BEEF-vdW predicts that the (001) surface plane of CoGa$_3$Hf$_3$ (C2/m) (d$_{slab}$ = 12.4 Å) has a density of states within about 0.2 eV of the Fermi level of 0.835 states/eV per atom.